Simulation summary

scheelite-type calcium tungstate, tungsten self-interstitial | r2SCAN with HSE06 band edges (remark: further charges may be stable) | trap level E$_{t}$ − E$_{v}$ (+/0): 3.90 eV | trap depth E$_{c}$ − E$_{t}$ (+/0): 1.79 eV
orthorhombic rubidium vanadyl phosphate (P2$_{1}$2$_{1}$2$_{1}$), (001)-oriented surface, O-terminated, with 2 O beneath, from the bulk band edges | r2SCAN+U | EA: 3.89 eV
monoclinic KAu(SO$_{4}$)$_{2}$ (C2/c), (110)-oriented surface, K-terminated, with 2 O beneath | DFT (r2SCAN) | isotropic surface stress f (tensile positive): 0.2 N/m
Ni3Ga (Pm-3m), (110) surface, ending in NiGa over 2 Ni and, on the other side, ending in 2 Ni over NiGa | DFT (r2SCAN) | average surface energy of the two slab faces: 2.23 J m⁻² | directionally averaged mean tensile surface stress f: 1.7 N/m